DFT results

Crystal  Space group  Method  Density [g/cm³]  Energy above competing phases [meV/atom]  Cohesive energy [eV/atom]
B$_{3}$Ba$_{2}$ClO$_{9}$Sr$_{3}$  C222$_{1}$  r²SCAN  4.39  16  6.11